Simulation summary

With r²SCAN+U, we obtain for BiMnO(BO3) (space group Pnma) a formation energy of -2.04 eV per atom.
Calculations on Mn$_4$S$_8$Ta (space group Cm, No. 8) with r²SCAN yield a formation energy of -0.93 eV per atom.
Calculations on Cl$_{25}$K$_4$La$_7$ (space group Pm, No. 6) with r²SCAN yield a formation energy of -2.67 eV per atom.
Calculations on CuInAs2S6 (space group P31c) with r²SCAN+rVV10 yield a formation energy of -0.25 eV per atom.
With r²SCAN, we obtain for Ca₂FeMoO₆ (space group #146) a formation energy of -2.56 eV per atom.
With HSE06, we obtain for CuPt-ordered InGaP2 (space group R3m) a formation energy of -0.39 eV per atom.
With PBE, we obtain for Na2MgCl4 (space group Pbam) a formation energy of -1.86 eV per atom.
Calculations on Bi$_3$IrRh$_2$Zr$_3$ (space group Cc, No. 9) with r²SCAN+D4 yield a formation energy of -0.81 eV per atom.
Calculations on Co$_6$Li$_{11}$O$_{18}$ (space group Fdd2, No. 43) with r²SCAN+U yield a formation energy of -1.59 eV per atom.
Calculations on Ba$_7$I$_6$O$_4$ (space group C2/m, No. 12) with r²SCAN+rVV10 yield a formation energy of -2.45 eV per atom.
With r²SCAN, we obtain for Cu$_3$S$_2$Tl (space group C2/m, No. 12) a formation energy of -0.29 eV per atom. In the lab, Cu3S2Tl (C2/m) shows a formation enthalpy of -159.2 kJ/mol (298 K, EMF).
With r²SCAN+rVV10, we obtain for LuOTaTe$_2$ (space group R$\bar{3}$m, No. 166) a formation energy of -1.67 eV per atom.